First-principles data

Within PBE0-D3(BJ)//ωB97X-D3(BJ), dissociative ionization of gaseous BH(NH2)2 by electron impact to give BH(NH2) + NH2⁺ + 2 e⁻ (remark: not checked against measurements) is found to have a thermochemical threshold energy at 0 K of 16.48 eV. Within PBEsol on r2SCAN geometries, Mo on Ta's site in amorphous Ta50N32O18 (mean over sites) (remark: not checked against measurements; a learned potential made the glass) is found to have a substitution energy (against bulk Mo and bulk Ta) of 0.70 eV. Within GGA-PBEsol, a single Ru adatom on one layer of pseudomorphic Co on Ru(0001) (remark: the adatom is metastable, as it's lower once it enters or rearranges the surface; it's partly embedded in the top layer; functionals disagree on its spin; the added element's arrangement is assumed) is found to have an energy change on exchange with a surface atom of -0.485 eV. Within r²SCAN, polar orthorhombic (Pca21) ZrO2 with Gd on 18.8% of the cation sites and compensating vacancies on 4.69% of the O sites (stress-free, one quasi-random Zr26Gd6O61 cell, single domain, axis 1 the long one and 3 along the polarization as counted from fluorite) (remark: not checked against measurements; the polar phase is strongly distorted; a more distorted form of the stress-free polar phase is lower; linear only in small strains; functionals disagree widely) is found to have a piezoelectric constant e33 of -0.28 C/m².